Calculated properties

Q: What does DFT (r2SCAN) give for molybdenum at the Σ9 (221)[1-10] symmetric tilt grain boundary in fcc iridium (solute swapped for an Ir atom 0.6 Å from the plane of the boundary, one per 0.89 nm² of boundary area) (remark: this method missed its lab check)?
A: The impurity segregation energy with respect to the substitutional position in bulk Ir (negative = attractive) is 0.39 eV.